* Cs4Te2Cl3 (space group P4/mmm): r²SCAN+rVV10 calculated band gap 0.0 eV
* Ca6PbSBr6Cl6 (space group R-3): r²SCAN density ρ 3.15 g/cm3, energy relative to the most stable decomposition products 35 meV per atom, cohesion energy 4.01 eV per atom
* Pd3S (palladium sulfide) (space group Cmcm): r²SCAN+rVV10 density ρ 9.43 g/cm3, energy relative to the most stable decomposition products 2 meV per atom, cohesion energy 4.37 eV per atom, density of states at the Fermi energy 0.25 per eV per atom [expt.: Pd3S (Ama2): density 9.58 g/cm³ (single crystal)]
* SrCd2P2 (strontium cadmium phosphide) (space group P-3m1): r²SCAN conduction-band density of states effective mass 0.19 m₀, effective electron mass m_n* in the direction of lowest mass 0.13 m₀, heaviest principal electron mass 0.51 m₀, interband spacing to the next-higher band at the electron band edge 0.11 eV, valence-band DOS effective mass 0.81 m₀, smallest principal effective mass of holes 0.36 m₀
* RbHSO3 (space group R3m): r²SCAN heat of formation -1.5 eV per atom
* spinel Li2MoO4: r²SCAN (remark: without LO-TO splitting) highest optical phonon frequency at Γ 910 1/cm
* URe3C (uranium rhenium carbide) (space group Pm-3m): r²SCAN, from the optical spectrum Drude plasma frequency 4.44 eV
* NaLiZnTe2 (sodium lithium zinc telluride) (space group P3m1): HSE06 calculated lowest direct bandgap 1.82 eV
* NaBaCu2Sb2 (sodium barium copper antimonide) (space group P-3m1): r²SCAN density ρ 5.56 g/cm3, energy relative to the most stable decomposition products 48 meV per atom, cohesion energy 3.19 eV per atom, density of states at the Fermi energy 0.34 per eV per atom
* Zr5Ge3 (zirconium germanide) (space group P63/mcm): anisotropic Eliashberg theory in r²SCAN Tc within anisotropic Migdal-Eliashberg theory at the r2SCAN level 0.0 K
* Na2TeI2Cl4 (space group C2/m): HSE06 calculated lowest direct bandgap 2.55 eV
* CuNi2InS4 (space group I-42m): PBEsol average volume per atom 18 A^3/atom